## the fcc Rh(111) / 1 atomic plane of bcc Ta(110) / fcc Rh(111) junction, listed from the bottom up, matched at 11:9:11 surface cells, strained by up to 0.4%, each crystal's close-packed rows turned from the last one's by 5° then 5°, the two leads twinned
r2SCAN results
remark: this method missed its lab check; an idealized interface; it has moments that may be an artifact
W_ad of the Ta/upper Rh interface: 5.88 J/m²

## coincidence interface of tetragonal WSi2(110) with Ta-terminated WC-type TaN(0001), domain-matched at 4:9 surface unit cells, 0.2° twist, TaN carrying strains of 3.1% and 2.3%
RPBE results
remark: the same calculation in r2SCAN missed its lab check; an idealized interface
W_adh: 4.17 J/m²

## bcc Mo(110) / 4 atomic planes of bcc Ta(110) / fcc Cu(111) junction, bottom layer first, near-coincidence cell with 7, 7 and 9 surface unit cells, strain no more than 3.9%, twist angles between neighbouring crystals' close-packed directions θ_1 = 0°, θ_2 = 6°
PBEsol results
remark: the same calculation in r2SCAN missed its lab check; an idealized interface
work of adhesion (between the lower Mo and the Ta): 6.08 J/m²
W_ad of the Ta/upper Cu interface: 3.77 J/m²

## hcp Ru(0001) / C2/m CuAl(010) junction, stacking from bottom to top, 11:1 coincidence cell, strain ≤ 2.7%, close-packed rows rotated by 5° from one crystal to the next
RPBE results
remark: the same calculation in r2SCAN missed its lab check; an idealized interface; a lower structure may exist
adhesion work of CuAl atop Ru: 3.44 J/m²

## MnP-type NiSi(010) / C11b MoSi2(110) junction, stacking from bottom to top, 5:8 coincidence cell, strain ≤ 2.4%, close-packed rows rotated by 2° from one crystal to the next
PBEsol results
remark: the same calculation in r2SCAN missed its lab check; an idealized interface; a lower structure may exist
adhesion work W_a of MoSi2 on underlying NiSi: 3.42 J/m²

## fcc Ir(111) / C54 TiSi2(001) junction, listed from the bottom up, matched at 3:1 surface cells, strained by up to 0.7%, close-packed rows parallel, with a the shortest axis and c the longest
r2SCAN results
remark: this method missed its lab check; an idealized interface
adhesion work of TiSi2 atop Ir: 5.16 J/m²

## hcp Ru(0001) / one sheet of h-BN / hcp Ru(0001) junction, listed from the bottom up, matched at 13:16:13 surface cells, strained by up to 1.4%, each crystal's close-packed rows turned from the last one's by 14° then 14°, taking the sheet's zigzag rows
rev-vdW-DF2 results
remark: the same calculation in r2SCAN missed its lab check; an idealized interface; a layer is distorted or partly rebuilt
work of adhesion (between the h-BN and the upper Ru): 0.89 J/m²

## bcc Mo(110) / C2/m Al8Mo3(010) junction, stacking from bottom to top, 26:2 coincidence cell, strain ≤ 1.5%, close-packed rows rotated by 16° from one crystal to the next
PBEsol results
remark: the same calculation in r2SCAN missed its lab check; an idealized interface
adhesion work of Al8Mo3 atop Mo: 4.00 J/m²

## bcc Mo(110) / 6 atomic planes of O-terminated monoclinic MoO2(010) / bcc Mo(110) junction, bottom layer first, near-coincidence cell with 12, 3 and 12 surface unit cells, strain no more than 2.8%, twist angles between neighbouring crystals' close-packed directions θ_1 = 12°, θ_2 = 12°
PBEsol results
remark: the same calculation in r2SCAN missed its lab check; an idealized interface; a layer is distorted or partly rebuilt; a lower structure may exist
W_a of the upper Mo/MoO2 interface: 3.35 J/m²

## C11b MoSi2(110) / 4 atomic planes of bcc Mo(110) / C11b MoSi2(110) junction, bottom layer first, near-coincidence cell with 4, 10 and 4 surface unit cells, strain no more than 0.9%, twist angles between neighbouring crystals' close-packed directions θ_1 = 4°, θ_2 = 4°
r2SCAN results
remark: this method missed its lab check; an idealized interface
work of adhesion W_ad between the Mo layer and the top MoSi2 layer: 4.30 J/m²

## C11b MoSi2(110) / one sheet of h-BN / C11b MoSi2(110) junction, listed from the bottom up, matched at 1:3:1 surface cells, strained by up to 2.2%, close-packed rows parallel, taking the sheet's zigzag rows
vdW-DF-cx results
remark: the same calculation in r2SCAN missed its lab check; an idealized interface
work of adhesion (between the h-BN and the upper MoSi2): 0.94 J/m²

## the coherent interface of Cu(111) with Ru(0001), matched at 1:1 surface cells, rotated by 0°, Ru strained by -6.5% and -6.5%
PBEsol results
remark: the same calculation in r2SCAN missed its lab check; an idealized interface; the partner is strained, as a thick film wouldn't be; a lower structure may exist; the partner has distorted; its electronic or magnetic state is unsure
W_adh: 3.89 J/m²

## fcc Ir(111) / Pd3Si-terminated Fe2P-type Pd2Si(0001) junction, stacking from bottom to top, 16:3 coincidence cell, strain ≤ 1.5%, close-packed rows rotated by 21° from one crystal to the next
PBEsol results
remark: the same calculation in r2SCAN missed its lab check; an idealized interface
adhesion work of Pd2Si atop Ir: 3.45 J/m²

## bcc Mo(110) / 9 atomic planes of O-terminated monoclinic MoO2(010) / bcc W(110) junction, bottom layer first, near-coincidence cell with 12, 3 and 12 surface unit cells, strain no more than 3.8%, twist angles between neighbouring crystals' close-packed directions θ_1 = 12°, θ_2 = 12°
PBEsol results
remark: the same calculation in r2SCAN missed its lab check; an idealized interface; a layer is distorted or partly rebuilt; a lower structure may exist
W_a(MoO2 on bottom Mo): 3.37 J/m²
W_a of the upper W/MoO2 interface: 3.43 J/m²

## bcc W(110) / C54 TiSi2(001) junction, named from the bottom of the stack upward, surface meshes matched 11:4, strained up to 1.7% to fit, 12° angle between close-packed rows of adjacent crystals, a and c taken as the shortest and longest axes
RPBE results
remark: the same calculation in r2SCAN missed its lab check; an idealized interface
adhesion work of TiSi2 atop W: 3.73 J/m²

## contact between the (111) face of face-centered cubic iridium and the (0001) face of TaSi2 in the C40 structure, bottom → top, 3:1 surface cells, ε_max = 0.7%, close-packed rows ∥
RPBE results
remark: the same calculation in r2SCAN missed its lab check; an idealized interface
adhesion work of TaSi2 atop Ir: 4.60 J/m²